{"compound": "Bi5SbSe9", "system": "free-standing 2D crystal", "method": "GGA-PBEsol", "calculated minimum direct band gap [eV]": 0.931}
{"compound": "FeCoPtNi", "space_group": "Pmmm", "system": "+2% biaxial strain in the (001) plane", "method": "PET-OMat-S (machine-learned potential)", "total energy per atom referenced to zero strain [meV/atom]": 7.851, "half-trace of the in-plane stress tensor (compression negative) [GPa]": 4.840}
{"compound": "SnPb3TeSe3", "space_group": "Cm", "method": "GGA-PBEsol", "lowest zone-centre optic mode frequency (negative when imaginary) [cm⁻¹]": 22.73}
{"compound": "Li2SmNd", "space_group": "Fm-3m", "method": "PET-OMat-S (machine-learned potential)", "bulk modulus [GPa]": 26}
{"compound": "Ce3HfO8", "space_group": "P4/mmm", "system": "at 4.5 GPa", "method": "GGA-PBE", "ΔV/V_0 [%]": -2.217}
{"compound": "natrite (sodium carbonate)", "system": "+1% biaxial strain in the (010) plane", "method": "HSE06@PBE", "calculated minimum direct band gap [eV]": 6.005}
{"compound": "CdZn2O3", "space_group": "P63mc", "system": "+1.6% uniaxial strain along [0001]", "method": "PET-OMAD-S (machine-learned potential)", "lowest zone-centre optic mode frequency (negative when imaginary) [cm⁻¹]": 29.19}
{"compound": "Mo2Fe2N", "space_group": "P4/mmm", "method": "GGA-PBE", "calculated energy gap [eV]": 0.00}
{"compound": "InGaAlN3", "space_group": "P3m1", "system": "+2.25% biaxial strain in the (0001) plane, other dimensions held", "method": "HSE06@PBE", "calculated energy gap [eV]": 1.58}
{"compound": "PtAg", "space_group": "P63/mmc", "method": "EAM (force field)", "Hill shear modulus [GPa]": 52.84, "modulus of elasticity (Hill average) [GPa]": 144.6, "stiffness matrix element C11 [GPa]": 324.1, "stiffness matrix element C12 [GPa]": 188.9, "stiffness matrix element C13 [GPa]": 131.6, "stiffness matrix element C33 [GPa]": 190.2}
{"compound": "Ni4HgGe", "space_group": "P-6m2", "method": "PET-OMat-S (machine-learned potential)", "enthalpy of formation [eV per atom]": 0.05}
{"compound": "Sr2CuO2I2", "system": "free-standing 2D crystal, +1% biaxial strain in its plane", "method": "GGA-PBE", "total energy per atom referenced to zero strain [meV/atom]": 1.771}